Q: What does a mean-field microkinetic model on r²SCAN+rVV10//rev-vdW-DF2 (worse than guessing on published processes) give for Mo thermal ALD on Mo(111) with MoCl4 as the precursor and Si2H6 as the co-reactant (doses: 10 Pa for 2 s then 100 Pa for 10 s, with 5 s purges) (remark: this model missed its lab check; some by-products' volatility is assumed; self-limited growth, with solid MoSi2 favoured; the outcome rests on a by-product's vapour pressure, which is very unsure)?
A: The net Mo atom uptake per ALD cycle at 400 °C is 3.5 atoms/nm².